DFT results

Compound  Symmetry  Functional  Result
Na2Ba6Si4O15  P21/c  HSE06 hybrid DFT  calculated E_g^dir 6.02 eV; calculated SOC-corrected band gap 5.93 eV
rhombohedral NaHoSe2  No. 166  r²SCAN+rVV10  ΔE_f -1.99 eV atom⁻¹
trigonal CsNaNbCl6  No. 163  r²SCAN+rVV10  V/N 33.4 Å³/atom
SrHfF6  Cmme  HSE06 hybrid DFT  calculated band gap 9.64 eV
monoclinic Ca3MgN2  No. 12  r²SCAN+rVV10  unscreened intraband plasma energy 2.46 eV; smallest principal Drude plasma energy ħω_p 0.94 eV; lowest plasmon excitation energy 1.42 eV; width of the transparency window above the plasmon 0.39 eV; fraction of incident sunlight absorbed by an opaque specimen 67 %; VLT (10 nm film) 61 %
Ti4RuIr3  Fmmm  r2SCAN meta-GGA  R(450 nm) 56 %; R(550 nm) 54 %; R(633 nm) 50 %; R(650 nm) 50 %
RhPt5Sn2  Pbam  r2SCAN meta-GGA  mean atoms-in-molecules (AIM) charge on Rh -0.16 e; mean atoms-in-molecules (AIM) charge on Pt -0.45 e; mean atoms-in-molecules (AIM) charge on Sn 1.19 e
triclinic NpSe4Cl6  No. 2  r²SCAN+rVV10  unsigned on-site spin magnetic moment (Np, w/ SOC) 2.68 μ_B; total spin magnetic moment with spin-orbit coupling 2.87 μB per formula unit
monoclinic HfTi4Te8  No. 5  r²SCAN+rVV10  N_5d(E_F) of Hf in states/(eV·Hf atom) 0.54; N_3d(E_F) of Ti in states/(eV·Ti atom) 1.21; N_5s(E_F) of Te in states/(eV·Te atom) 0.005; N_5p(E_F) of Te in states/(eV·Te atom) 0.080
monoclinic ordered In0.5Ga0.5S  No. 15  r²SCAN+rVV10 shifted to the HSE06 gap  n_∞ 2.97; ε_∞ 8.84; n at 589 nm 2.89; birefringence in the long-wavelength limit 0.777; birefringence (λ = 589 nm) 0.033; photon energy hν at the 1 per micron onset of direct absorption 1.53 eV
tetragonal NbRhPdAu  No. 119  r2SCAN meta-GGA  electric field gradient V_zz at Nb -1.27 ×10²¹ V/m²; (V_xx − V_yy)/V_zz at the Nb site 0.00; modulus of the niobium nuclear quadrupole coupling e²Qq/h 9.84 MHz; highest nuclear quadrupole resonance frequency of niobium 1.64 MHz; electric field gradient V_zz at Rh 0.71 ×10²¹ V/m²; (V_xx − V_yy)/V_zz at the Rh site 0.00
triclinic NiV3(PO4)6  No. 1  r²SCAN+U  modulus of rigidity (G) 38.7 GPa; E-modulus 96.2 GPa; transverse contraction ratio 0.25; density ρ 3.09 g/cm3; B 62.9 GPa; universal anisotropy index A^U 0.75
monoclinic Na2LiCe3S6  No. 12  r2SCAN meta-GGA  effective electron mass along c* 2.2 m₀; electron effective mass along the a axis 3.6 m₀; electron m* (∥ b) 3.9 m₀
rhombohedral CoTcF6  No. 148  r²SCAN+U  electron effective mass 16.00 m₀
rhombohedral Cs2Ag2MgBr6  No. 166  r²SCAN+rVV10  electric field gradient V_zz at Cs 0.92 ×10²¹ V/m²; (V_xx − V_yy)/V_zz at the Cs site 0.00; modulus of the cesium nuclear quadrupole coupling e²Qq/h 0.077 MHz; highest nuclear quadrupole resonance frequency of cesium 0.016 MHz; electric field gradient V_zz at Ag 17.7 ×10²¹ V/m²; (V_xx − V_yy)/V_zz at the Ag site 0.00
tetragonal AlTiVO6  No. 102  r²SCAN shifted to the HSE06 gap  n(E ⊥ c) at 589 nm 2.74; refractive index n_c at 589 nm 2.92